Computed values

| Compound | System | Theory | Remark | σ$_{ion}$ (total, electron impact, 200 eV) [Å²] | σ$_{ion}$ (total, electron impact, 500 eV) [Å²] | σ$_{ion}$ (total, electron impact, 1000 eV) [Å²] |
|---|---|---|---|---|---|---|
| gaseous CoF2(OH) | name: difluoro(hydroxo)cobalt | binary-encounter-Bethe (BEB) theory on G0W0 levels//ωB97X-D3(BJ) | not checked against measurements | 7.04 | 4.82 | 3.12 |